Computed values

tetragonal Cu5Fe4 [No. 139] | r2SCAN meta-GGA (remark: without LO-TO splitting) | highest zone-center phonon 285 cm-1
monoclinic AsNSr2Zn [No. 11] | r2SCAN meta-GGA (remark: without LO-TO splitting) | highest zone-center phonon 601 cm-1
tetragonal Ir4NiPd3Si4 [No. 121] | PET-OMat-S (machine-learned potential) (remark: without LO-TO splitting) | highest zone-center phonon 434 cm-1
monoclinic MgPb2Se4Sn [No. 10], using the Pb2CdSnSe4 cell parameters | DFT (PBEsol) (remark: without LO-TO splitting) | highest zone-center phonon 180 cm-1
cubic PdRhYZn [No. 216] | HSE06 hybrid DFT (remark: without LO-TO splitting) | highest zone-center phonon 189 cm-1
hexagonal HfSiTi [No. 189] | DFT (PBEsol) (remark: without LO-TO splitting) | highest zone-center phonon 444 cm-1
BaAg5 [F-43m] | DFT (PBEsol) (remark: without LO-TO splitting) | highest zone-center phonon 208 cm-1
stannite-type CuMn2InSe4 [I-42m] | DFT (PBEsol) (remark: without LO-TO splitting) | highest zone-center phonon 235 cm-1
rhombohedral F6FeV [No. 148] | HSE06 hybrid DFT (remark: without LO-TO splitting) | highest zone-center phonon 645 cm-1
rhombohedral In2Mg3O6 [No. 160] | SevenNet-l3i5 (machine-learned potential) (remark: without LO-TO splitting) | highest zone-center phonon 638 cm-1
cubic CoIn [No. 221] | HSE06 hybrid DFT (remark: doubtful; without LO-TO splitting) | highest zone-center phonon 157 cm-1
tetragonal CdCu2GeTe4 [No. 121], under 0.5 GPa | r2SCAN meta-GGA (remark: without LO-TO splitting) | highest zone-center phonon 225 cm-1